DFT results

compound	case	theory	remark	result
Cl-adsorbed diamond(100) (θ = 7.9 Cl/nm², clean starting surface: 2×1, symmetric dimers)	reaction Cl(g) → Cl(surface), surface area of 1.01 nm² per cell	HSE06//r2SCAN+rVV10	r2SCAN+rVV10 missed its lab check on metals; r2SCAN+rVV10's magnetism here may be an artefact	mean energy of reaction for building up this coverage from zero -3.24 eV
initially bare Rh(111), after adsorbing 4.0 S per nm²	reaction H2S(g) → S(surface) + H2(g), 0.75 nm² cell	rev-vdW-DF2//r2SCAN+rVV10	r2SCAN+rVV10 missed its lab check; r2SCAN+rVV10's magnetism here may be an artefact	mean energy of reaction for building up this coverage from zero -2.32 eV
Cl adsorbed on clean Si(111)-2×2 (adatom and rest-atom structure), 5.2 atoms/nm²	reaction 1/2 Cl2(g) → Cl(surface), surface area of 1.53 nm² per cell	r2SCAN+rVV10	this method missed its lab check on metals; a rebuilt layer, which a real surface needn't reach	mean energy of reaction for building up this coverage from zero -2.75 eV; mean differential reaction energy over the coverage step from 3.9 per nm² to this coverage -2.63 eV
HF/anatase-TiO2(001) (coverage 7.0 nm⁻², clean starting surface)	reaction HF(g) → HF(surface, split or whole), surface area of 1.28 nm² per cell	rev-vdW-DF2//r2SCAN+rVV10	not checked against measurements; a rebuilt layer, which a real surface needn't reach; the starting surface has a lower form	mean energy of reaction for building up this coverage from zero -1.47 eV; mean differential reaction energy over the coverage step from 5.5 per nm² to this coverage -1.00 eV
4H-SiC(0001), with one H on each top Si atom, after replacing 1.0 H per nm² by Cl	reaction H(surface) + 1/2 Cl2(g) → Cl(surface) + 1/2 H2(g), 0.98 nm² cell	HSE06//r2SCAN+rVV10	r2SCAN+rVV10 missed its lab check on metals; on the hexagonally stacked one of this polytype's two terraces	mean energy of reaction for building up this coverage from zero -1.71 eV
AlN(10-10) with 2.2 × 10¹⁴ NH2 cm⁻² replaced by Br, starting from one NH2 per top Al and one H per top N	reaction NH2(surface) + HBr(g) → Br(surface) + NH3(g), surface area of 0.93 nm² per cell	RPBE//r2SCAN+rVV10	not checked against measurements	mean energy of reaction for building up this coverage from zero -0.83 eV; mean differential reaction energy over the coverage step from 1.1 per nm² to this coverage -0.81 eV
originally bare a-Al2O3 slab with 2.7 S atoms/nm² substituted on O sites	reaction O(surface) + 1/2 S2(g) → S(surface) + 1/2 O2(g), surface area of 1.11 nm² per cell	rev-vdW-DF2//r2SCAN+rVV10	not checked against measurements; a rebuilt layer, which a real surface needn't reach; one patch of a glass that a learned potential made	mean energy of reaction for building up this coverage from zero 1.92 eV
α-quartz SiO2(10-10) with 7.6 vicinal silanols per nm², after adsorbing 0.8 HCl per nm²	reaction HCl(g) → HCl(surface, split or whole), surface area of 1.31 nm² per cell	RPBE//r2SCAN+rVV10	not checked against measurements	mean energy of reaction for building up this coverage from zero -0.05 eV
Ge(100)-(2×1), with one H on each dimer atom, after replacing 6.3 H per nm² by F	reaction H(surface) + 1/2 F2(g) → F(surface) + 1/2 H2(g), 1.28 nm² cell	rev-vdW-DF2//r2SCAN+rVV10	r2SCAN+rVV10 missed its lab check on metals	mean energy of reaction for building up this coverage from zero -2.99 eV
asymmetric-dimer Si0.5Ge0.5(100)-p(2×2) dosed from the pristine state to 8.2 adsorbed Br per nm²	reaction 1/2 Br2(g) → Br(surface), surface area of 1.23 nm² per cell	RPBE//r2SCAN+rVV10	r2SCAN+rVV10 missed its lab check on metals; a rebuilt layer, which a real surface needn't reach; one random arrangement of the alloy	mean differential reaction energy over the coverage step from 6.5 per nm² to this coverage -0.29 eV
β-Si3N4(10-10) after exchange of 1.5 N/nm² for Br at a Br:N ratio of 3:1, starting from the bare surface	reaction N(surface) + 3/2 Br2(g) → 3 Br(surface) + 1/2 N2(g), surface area of 1.32 nm² per cell	r2SCAN+rVV10	not checked against measurements; a rebuilt layer, which a real surface needn't reach	mean energy of reaction for building up this coverage from zero -6.09 eV
iridium (100) surface, bare before adsorption, with 10.2 × 10¹⁴ S atoms/cm² adsorbed	reaction S(g) → S(surface), surface area of 1.18 nm² per cell	RPBE//r2SCAN+rVV10	r2SCAN+rVV10 missed its lab check	mean energy of reaction for building up this coverage from zero -4.19 eV